DFT results

formula & space group & case & theory & remark & low-frequency dielectric constant \\
\hline
Li$_{2}$BeS$_{2}$ & Ibam, #72 & - & GGA-PBEsol & - & 15 \\
Ba$_{4}$MgSe$_{5}$ & R-3m, #166 & - & r²SCAN & - & 18 \\
Mg$_{4}$Te$_{3}$Se & Pmm2, #25 & - & GGA-PBEsol & - & 8 \\
BeCdZn$_{2}$S$_{4}$ & Amm2, #38 & - & r²SCAN & - & 9 \\
Ag$_{2}$SrO$_{2}$ & C2/c, #15 & - & r²SCAN & doubtful & 26 \\
Ag2B2SeTe3 & C2 & +3% biaxial strain in the (001) plane, other dimensions held & GGA-PBEsol & doubtful & 13 \\
BeCd$_{3}$S$_{4}$ & I-42m, #121 & cell parameters taken from BeCd$_{3}$Se$_{4}$ & GGA-PBEsol & doubtful & 12 \\
Sn2Cd3SSe4 & Imm2 & - & GGA-PBEsol & - & 12 \\
CsKBr$_{2}$ & R-3m, #166 & at p = 3 GPa & SG4 & - & 5 \\
Na2CsNbO4 & I-42m & -3% biaxial strain in the (001) plane & BLYP+D3(BJ) & - & 6 \\
InAlSe$_{2}$ & Cc, #9 & - & GGA-PBEsol & doubtful & 25 \\
Cs$_{2}$NaInH$_{6}$ & Fm-3m, #225 & - & r²SCAN+D3(BJ) & - & 9 \\